According to DD-PBE0 on HSE06 geometries, a germanium substitutional on zirconium in monoclinic ZrO2 (charge +1, spin 1/2, about C1 symmetry, nucleus: Zr with 7 O at 2.02 to 2.29 Å, 2.14 Å from the atom with the most spin) (remark: the isotropic part is numerically unsure by about 3 MHz; the isotropic part lacks core polarization) has an isotropic ⁹¹Zr HFCC of 11.9 MHz.